Crystal, System, Functional, Remark, "log10 of the uptake rate ratio, Cu(111) versus hydroxyl-terminated Si3N4, 150 °C", "log10 of the uptake rate ratio, Cu(111) versus hydroxyl-terminated Si3N4, 250 °C", "log10 of the uptake rate ratio, Cu(111) versus hydroxyl-terminated Si3N4, 350 °C"
bare Cu(111) versus β-Si3N4(0001) with 6.0 OH and 6.0 NH per nm², "initial uptake of (cyclopentadienyl)tris(dimethylamido)hafnium with no inhibitor, precursor at 10 Pa", transition-state theory on rev-vdW-DF2//r2SCAN+rVV10 (no better than guessing on published processes), "this method missed its lab check on sticking probabilities; first steps on ideal surfaces, not a film's selectivity; the slab has a lower form; this approach missed its lab check on selectivity; uptake on Cu(111) may be too high; uptake on hydroxylated Si3N4 may be too high", -1.6, -2.5, -2.9